Compound, Space group, Method, Drude plasma energy ħΩ_p [eV], Root mean square (RMS) electron velocity on the Fermi surface [×10⁵ m/s], Electrical resistivity times electron MFP [×10⁻¹⁶ Ω m²], Smallest intraband plasma frequency [eV], Plasma frequency along the direction where it is highest [eV], Resistivity × MFP along the best axis [×10⁻¹⁶ Ω m²]
Sc₆InGa₅, Immm, DFT-r2SCAN, 3.45, 4.55, 21.6, 3.22, 3.58, 20.6
La2Ir2Ge, C2/c, DFT-r2SCAN, 2.33, 2.85, 27.7, 2.11, 2.71, 21.3